Calculations on a nanosheet of W2Se3S (space group Cm) (2 monolayers) with PET-MAD-S 1.6+D3(BJ) (machine-learned potential) yield a cleavage energy Ecl of 0.48 J m⁻².
Calculations on the (001) B20 CoSi surface (space group P2_13) (8.8 Å thick film) with LAK yield a vacuum work function of 4.51 eV. As measured, CoSi (P213) has a work function of 4.87 eV (polycrystal).
Calculations on carbon on the germanium site (C_{Ge}) (site 5 of 6) in Ge3Si5 (space group R3m) (1 out of 18) with PBEsol yield a unit cell dimension a of 3.877 angstrom, a c lattice constant of 75.90 angstrom, a mean dopant–neighbour distance over the 4 closest atoms of 2.067 angstrom and a volumetric strain based on volume per atom of -2.479 %.
With PBEsol, we obtain for the (110) Fe2CoNi surface (space group P4/mmm) (8.1 Å thick film) an electronic density of states near the Fermi level (within about 0.2 eV) of 0.769 states/eV per atom, a spin polarization around the Fermi energy of -64.47 % and a maximum site-projected spin moment of 2.891 Bohr magnetons.
Calculations on a nanosheet of InGaTe2 (space group Pm) (2 monolayers) with HSE06 yield a CBM depth below vacuum of 3.83 eV.
Calculations on cubic Li3Bi (space group Fm-3m) with LDA yield a calculated largest spacing between adjacent energy levels near the Fermi level of 0.414 eV and a calculated E_gap (HOMO-LUMO) of 0.414 eV. Experiment gives it a band gap of 0.7 eV (thermal gap).
With PBE+D3(BJ), we obtain for a nanosheet of BiSbS3 (space group R3m) (1-layer-thick film) a ΔHf of -0.35 eV atom⁻¹.
With PBEsol, we obtain for SiGe3O8 (space group P3m1) (remark: doubtful: the cell and its end members may not have kept one structure) a ΔH_mix relative to SiO2 (P63/mmc) and GeO2 (P63/mmc) of 10.46 meV per atom.
Calculations on RuCoPdNiSi8 (space group Cm) with PBEsol (remark: doubtful: the cell and its end members may not have kept one structure) yield a ΔH_mix relative to RuCo2NiSi8 (Cm) and RuPd2NiSi8 (Cm) of 3.690 meV per atom.
Calculations on RuNiSi4 (space group P4/mmm) with PBEsol yield an electronic density of states near the Fermi level (within about 0.2 eV) of 0.353 states/eV per atom.
With LDA, we obtain for the (100) TaP2 surface (space group C2/m) (7.7 Å thick film) a vacuum work function of 3.88 eV.
With PBE, we obtain for a neutral Ga vacancy (site 1 of 2) in ScGa2AlO6 (space group R3) (40-atom cell) a calculated largest spacing between adjacent energy levels near the Fermi level of 3.591 eV and a calculated E_gap (HOMO-LUMO) of 0.000 eV.
Calculations on hafnium on the zirconium site (Hf_{Zr}) in ZrNbO4 (space group P-4m2) (1 out of 4) with PBE yield a unit cell dimension a of 3.590 angstrom, a c lattice constant of 5.166 angstrom, a mean dopant–neighbour distance over the 4 closest atoms of 2.055 angstrom and a volumetric strain based on volume per atom of -0.350 %.
Calculations on In2GaAl2P5 (space group Cm) with PBE+D3(BJ) (remark: doubtful: it includes the strain energy of another functional's geometry) yield a ΔH_mix relative to Ga3Al2P5 (Cm) and In3Al2P5 (Cm) of 10.76 meV per atom.
Calculations on a nanosheet of BiSbSeTe2 (space group C2/m) (1-layer-thick film) with r2SCAN+rVV10 yield a calculated lowest direct bandgap of 1.279 eV.
Calculations on cadmium on the aluminum site (Cd_{Al}) (site 2 of 2) in Al5GaN6 (space group P31m) (6.67% Cd substitution) with RPBE yield a maximum site-projected spin moment of 0.199 Bohr magnetons.